compound	symmetry	case	method	remark	smallest-magnitude principal component of A(²⁷Al) [MHz]	intermediate-magnitude principal value of the ²⁷Al hyperfine tensor [MHz]	principal ²⁷Al hyperfine coupling of largest magnitude [MHz]
aluminum nitride	-	magnesium-silicon pair (Mg_Al–Si_Al), charge +1, spin 1/2, about C1 symmetry, nucleus: Al with 4 N at 1.86 to 1.91 Å, 1.91 Å from the atom with the most spin	hybrid DFT (HSE06)	the isotropic part lacks core polarization	-24.2	-26.8	-27.7
alpha-alumina	-	tantalum replacing aluminum (Ta_Al), charge 0, spin 1, about C3 symmetry, nucleus: Al with 6 O at 1.84 to 1.98 Å, 3.57 Å from the atom with the most spin, mean of 3 alike	hybrid DFT (HSE06)	the isotropic part lacks core polarization	9.56	9.67	11.8
ZrSiO4	I41/amd	Al on Si's site next to F on O's site, charge -1, spin 1/2, about Cs symmetry, nucleus: Al with 3 O at 1.70 to 1.71 Å and 1 F at 1.74 Å, part of the defect, 3.86 Å from the atom with the most spin	hybrid DFT (HSE06)	the isotropic part lacks core polarization	-0.15	-0.48	0.50